Simulation summary

| compound | case | theory | remark | calculated E_g (counting any defect levels) [eV] |
|---|---|---|---|---|
| wurtzite-type AlN with calcium substituted on 16.7% and hafnium on 16.7% of the cation sites | (0001) film, equibiaxial strain -2%, one SQS realization, cell contents Al32Ca8Hf8N48 | HSE06 on r2SCAN+rVV10 geometries | this method missed its lab check | 3.0 |
| antipolar o-HfO2 (Pbca) with 6.25% of cation sites occupied by Sc and 6.25% by Ta | 0 GPa, Hf28Sc2Ta2O64 quasirandom supercell, single configuration | HSE06 on r2SCAN+rVV10 geometries | not checked against measurements | 5.4 |